Q: What does DFT-r2SCAN give for As3Be3Sc [R-3]?
A: The energy of formation is -0.61 eV per atom.

Task: estimate the DFT-r2SCAN result for CoO3Rb2 [Cmcm].
Answer: energy of formation -1.45 eV per atom

Task: estimate the r²SCAN+rVV10 result for Cl4Cu2OTc [C2/m].
Answer: energy of formation -0.88 eV per atom

Task: estimate the DFT-r2SCAN result for MgN4TiV2 [Pmma].
Answer: energy of formation -1.44 eV per atom

Task: estimate the DFT-PBE result for CeNaO6Ti2 [Pmc21].
Answer: energy of formation -3.01 eV per atom

Task: estimate the r²SCAN+U result for Ba3BiF5Mn [P4/nmm].
Answer: energy of formation -3.29 eV per atom

Q: What does DFT-PBE give for Ni4P2Zr [P42/mnm]?
A: The energy of formation is -0.82 eV per atom.

Task: estimate the DFT-PBE result for SrCaRh [Pnma].
Answer: energy of formation -0.26 eV per atom

Task: estimate the DFT-r2SCAN result for CoGa8Ti2 [P4/mmm].
Answer: energy of formation -0.33 eV per atom

Q: What does DFT-HSE06 give for LuAP (LuAP)?
A: The energy of formation is -3.43 eV per atom.

Q: What does DFT-r2SCAN give for MoSm3Te2Y3 [P-62m]?
A: The energy of formation is -0.68 eV per atom.

Q: What does r²SCAN+U give for F6MnRbZr [F-43m]?
A: The energy of formation is -3.27 eV per atom.

Task: estimate the r²SCAN+rVV10 result for Cs4FeS5 [Cmmm].
Answer: energy of formation -1.07 eV per atom

Task: estimate the DFT-r2SCAN result for H9KTcTl [R3].
Answer: energy of formation -0.09 eV per atom

Q: What does r²SCAN+rVV10 give for Br4Tl2Zn [P212121]?
A: The energy of formation is -0.99 eV per atom.

Q: What does DFT-r2SCAN give for CFe2Mn [Pnma]?
A: The energy of formation is 0.12 eV per atom.

Task: estimate the DFT-r2SCAN result for Li4O4Sn [C2/m].
Answer: energy of formation -2.01 eV per atom

Q: What does DFT-PBE give for lanthanum oxyselenide (La2O2Se) [Amm2]?
A: The energy of formation is -3.07 eV per atom.

Task: estimate the DFT (LDA) result for rhombohedral germanium telluride.
Answer: energy of formation -0.09 eV per atom
Experiment gives GeTe (R3m) a formation enthalpy of -7.8 kcal/mol, or -0.169 eV/atom (298 K).

Task: estimate the DFT-r2SCAN result for BeC4ScTa3 [P3m1].
Answer: energy of formation -0.65 eV per atom

Q: What does DFT-r2SCAN give for Y3Mg3CuSi2 [P-62m]?
A: The energy of formation is -0.56 eV per atom.

Task: estimate the DFT-r2SCAN result for FeGeN2 [Pna21].
Answer: energy of formation -0.10 eV per atom

Task: estimate the DFT-r2SCAN result for CuNSr [Pnma].
Answer: energy of formation -0.55 eV per atom

Task: estimate the r²SCANh result for Ra2MgS3 [Pnma].
Answer: energy of formation -2.11 eV per atom

Task: estimate the HSEsol result for CdCsSe3Y [Cmcm].
Answer: energy of formation -1.57 eV per atom

Q: What does DFT-r2SCAN give for BeNi2Si [Fm-3m]?
A: The energy of formation is -0.52 eV per atom.

Task: estimate the r²SCAN+rVV10 result for Cr2FeTe4 [C2/m].
Answer: energy of formation -0.31 eV per atom

Q: What does DFT-PBE give for B4ClZr5 [P-3m1]?
A: The energy of formation is -0.85 eV per atom.

Task: estimate the DFT-r2SCAN result for LaThSi2 [Amm2].
Answer: energy of formation -0.72 eV per atom

Q: What does DFT-PBE give for MnNiO2 [R-3m]?
A: The energy of formation is -0.98 eV per atom.

Q: What does DFT-PBE give for Ag2Te [P21/m]?
A: The energy of formation is 0.06 eV per atom.
As measured, Ag2Te (monoclinic, P21/c) has a formation enthalpy of -36 kJ/mol, or -0.124 eV/atom (298 K).

Task: estimate the r²SCAN+rVV10 result for SSeTh [P21/c].
Answer: energy of formation -2.13 eV per atom